Computed values

r²SCAN gives an O atom (bonded to 1 In, 1 Ga and 2 Zn; 2.72 Å from the defect) at an O vacancy (charge +2; the missing O was bonded to 1 Ga and 3 Zn; nearest metals Ga at 2.3 Å, Zn at 2.6 Å, Zn at 3.1 Å, Zn at 3.5 Å and Ga at 3.6 Å) in low-density non-crystalline InGaZnO₄ (mass density 5.53 g/cm³) (remark: such values missed their lab check; a learned potential made the glass; the sign means little, as η is near 1) a quadrupole coupling C_Q of ¹⁷O of -3.79 MHz and a field-gradient asymmetry η of 0.95.
HSE06 on r²SCAN geometries gives an O atom (bonded to 3 In and 1 Ga; 2.86 Å from the defect) at interstitial H (charge +1; as a hydroxyl; nearest metals Ga at 2.3 Å, Ga at 2.3 Å, Zn at 2.7 Å, In at 2.8 Å and Zn at 3.0 Å) in amorphous In-Ga-Zn-O (In:Ga:Zn = 2:1:2) (remark: such values missed their lab check; a learned potential made the glass) a quadrupole coupling C_Q of ¹⁷O of -2.46 MHz.
r²SCAN predicts that an O atom (bonded to 2 In and 1 Ga; 2.56 Å from the defect) at interstitial H (charge -1; as a hydroxyl; nearest metals Ga at 2.5 Å, In at 2.6 Å, In at 2.8 Å, In at 2.9 Å and In at 3.0 Å) in amorphous InGaO_x (In/Ga = 1/1) (remark: such values missed their lab check; a learned potential made the glass; metals trap two of the electrons, and in HSE06 such forms are almost never as stable as charge +1; includes a lasting rearrangement of the glass) has a quadrupole coupling C_Q of ¹⁷O of 6.05 MHz and a field-gradient asymmetry η of 0.36.
LAK on r²SCAN geometries gives an O atom (bonded to 1 In, 1 Ga and 1 Zn; 2.75 Å from the defect) at an O vacancy holding two H (charge 0; as two H on metals; the missing O was bonded to 4 In; nearest metals In at 1.9 Å, In at 2.4 Å, In at 2.6 Å, In at 3.5 Å and In at 3.6 Å) in amorphous In-Ga-Zn-O (In:Ga:Zn = 2:1:1) (remark: such values missed their lab check; a learned potential made the glass; includes a lasting rearrangement of the glass) a quadrupole coupling C_Q of ¹⁷O of 2.26 MHz.
r²SCAN gives an O atom (bonded to 4 In at 2.08 to 2.60 Å) in amorphous In-Ga oxide (In:Ga = 3:1) (defect-free, quenched sample 3) (remark: such values missed their lab check; a learned potential made the glass) a quadrupole coupling C_Q of ¹⁷O of 2.83 MHz and a field-gradient asymmetry η of 0.40.
LAK on r²SCAN geometries gives an O atom (bonded to 2 In and 1 Zn; to 2 In, 1 Ga and 1 Zn without the defect; 3.82 Å from the defect) at interstitial H (charge -1; as H on metal; nearest metals Zn at 1.5 Å, In at 2.0 Å, In at 3.3 Å, Zn at 3.6 Å and In at 3.7 Å) in amorphous In-Ga-Zn oxide (In:Ga:Zn = 1:1:2) (remark: such values missed their lab check; a learned potential made the glass; usually not the lowest form at this charge; includes a lasting rearrangement of the glass) a quadrupole coupling C_Q of ¹⁷O of 3.38 MHz.
r²SCAN gives an O atom (bonded to 3 In and 1 Zn; 2.97 Å from the defect) at interstitial H (charge -1; as H on metal; nearest metals In at 2.0 Å, In at 2.0 Å, In at 2.5 Å, In at 3.0 Å and Zn at 3.1 Å) in amorphous In-Ga-Zn-O (In:Ga:Zn = 10:1:1) (remark: such values missed their lab check; a learned potential made the glass; usually not the lowest form at this charge) a quadrupole coupling C_Q of ¹⁷O of 2.69 MHz and a field-gradient asymmetry η of 0.62.
LAK on r²SCAN geometries predicts that an O atom (bonded to 2 In and 1 Ga at 1.81 to 2.20 Å) in amorphous InGaO_x (In/Ga = 2/1) (pristine, quenched model 2) (remark: such values missed their lab check; a learned potential made the glass) has a quadrupole coupling C_Q of ¹⁷O of -3.66 MHz.